With RPBE on rescaled rev-vdW-DF2 geometries, we obtain for a single Br-for-Ni substitution 0.2 Å under the mixed Al–Ni termination of NiAl(110) (Br moves off-site on relaxation) (remark: the same calculation in rev-vdW-DF2 missed its lab check on pure metals) an energy to replace nickel with bromine, using ferromagnetic solid nickel and gas-phase HBr minus ½ H2 as reservoirs of -0.10 eV and an E_seg (vs. equivalent site 4.2 Å deep, negative when this site is preferred) of -5.37 eV.